DFT results

Hf2Ge in #140, (001) biaxial strain, ε = -2% by PET-OMat-S (machine-learned potential) → energy relative to the unstrained cell 13.43 meV/atom, mean in-plane stress, positive in tension -5.386 GPa
Sn3SiGe4 in #8, -3% uniaxial deformation along [001] by DFT-r2SCAN → longest distance from Ge to its first shell of neighbours 2.656 Å, mean transverse strain 0.781 %
LaHBr2 in R3m by PET-MAD-S 1.6+D3(BJ) (machine-learned potential) → shear modulus (Hill average) 14.21 GPa, Young's modulus (Hill average) 35.61 GPa, elastic constant C11 77.29 GPa, elastic constant C12 18.57 GPa, elastic constant C13 9.12 GPa, elastic constant C33 24.08 GPa
LaFI2 in #194 by PET-MAD-S 1.6+D3(BJ) (machine-learned potential) → volume 31.0 Å³ per atom
AsSeBr in #156 by r²SCAN+D3(BJ) → hole mass (harmonic mean over directions) 0.717 m_e
AuCdCuZn in #216 by SCAN+rVV10 → density of states within about 0.2 eV of the Fermi level 0.239 states/eV per atom, mean Fermi velocity 14.08 10⁵ m/s
Li2InGaTe4 in #121 by DFT-r2SCAN → hole mass (harmonic mean over directions) 0.380 m_e
MnTe2 in #194 by HSEsol (remark: not the ground state) → net moment 1.09 μB per atom